First-principles data

| formula | case | method | remark | result |
|---|---|---|---|---|
| gaseous Ni(CO)2(CNMe) | name: dicarbonyl(methyl isocyanide)nickel | ωB97M-V//ωB97X-D3(BJ) | - | C 2p AO contribution to the excess-electron MO (optimized anion) 66 %; O 2p AO contribution to the excess-electron MO (optimized anion) 10 %; N 2p AO contribution to the excess-electron MO (optimized anion) 8 %; contribution from outside the free atoms' occupied shells to the extra electron's orbital in the optimised anion 10 %; r.m.s. radius of the attached electron's orbital in the geometry-optimised anion 2.4 angstrom |
| gaseous n-C4F9 | name: nonafluorobutyl radical | ωB97M-V//ωB97X-D3(BJ) | - | C 2p AO contribution to the excess-electron MO (optimized anion) 54 %; F 2p AO contribution to the excess-electron MO (optimized anion) 22 %; C 2s AO contribution to the excess-electron MO (optimized anion) 19 %; contribution from outside the free atoms' occupied shells to the extra electron's orbital in the optimised anion 6 %; r.m.s. radius of the attached electron's orbital in the geometry-optimised anion 1.4 angstrom |
| gaseous Co(SiH3)(CO)4 | name: tetracarbonyl(silyl)cobalt | ωB97M-V//ωB97X-D3(BJ) | - | C 2p AO contribution to the excess-electron MO (optimized anion) 32 %; Co 3d AO contribution to the excess-electron MO (optimized anion) 23 %; O 2p AO contribution to the excess-electron MO (optimized anion) 18 %; Si 3p AO contribution to the excess-electron MO (optimized anion) 10 %; C 2s AO contribution to the excess-electron MO (optimized anion) 8 %; contribution from outside the free atoms' occupied shells to the extra electron's orbital in the optimised anion 4 % |
| gaseous CH | name: methylidyne | ωB97M-V//ωB97X-D3(BJ) | - | C 2p AO contribution to the excess-electron MO (optimized anion) 99 %; r.m.s. radius of the attached electron's orbital in the geometry-optimised anion 1.4 angstrom |
| gaseous Ni(CO)(CNMe) | name: carbonyl(methyl isocyanide)nickel | ωB97M-V//ωB97X-D3(BJ) | - | C 2p AO contribution to the excess-electron MO (optimized anion) 68 %; N 2p AO contribution to the excess-electron MO (optimized anion) 9 %; O 2p AO contribution to the excess-electron MO (optimized anion) 6 %; contribution from outside the free atoms' occupied shells to the extra electron's orbital in the optimised anion 10 %; r.m.s. radius of the attached electron's orbital in the geometry-optimised anion 2.4 angstrom |
| gaseous RhCp(CO)2 | name: dicarbonyl(cyclopentadienyl)rhodium | ωB97M-V//ωB97X-D3(BJ) | - | C 2p AO contribution to the excess-electron MO (optimized anion) 39 %; Rh 4d AO contribution to the excess-electron MO (optimized anion) 34 %; C 2s AO contribution to the excess-electron MO (optimized anion) 13 %; O 2p AO contribution to the excess-electron MO (optimized anion) 8 %; contribution from outside the free atoms' occupied shells to the extra electron's orbital in the optimised anion 6 %; r.m.s. radius of the attached electron's orbital in the geometry-optimised anion 2.2 angstrom |
| gaseous Ni(CO)3(PMe3) | name: tricarbonyl(trimethylphosphine)nickel | ωB97M-V//ωB97X-D3(BJ) | the ion is at best metastable | C 2p AO contribution to the excess-electron MO (optimized anion) 58 %; O 2p AO contribution to the excess-electron MO (optimized anion) 25 %; contribution from outside the free atoms' occupied shells to the extra electron's orbital in the optimised anion 11 %; r.m.s. radius of the attached electron's orbital in the geometry-optimised anion 2.4 angstrom |
| gaseous Ge(OH)(hfac) | name: (hexafluoroacetylacetonato)(hydroxo)germanium | ωB97M-V//ωB97X-D3(BJ) | - | C 2p AO contribution to the excess-electron MO (optimized anion) 64 %; O 2p AO contribution to the excess-electron MO (optimized anion) 26 %; F 2p AO contribution to the excess-electron MO (optimized anion) 5 %; r.m.s. radius of the attached electron's orbital in the geometry-optimised anion 1.9 angstrom |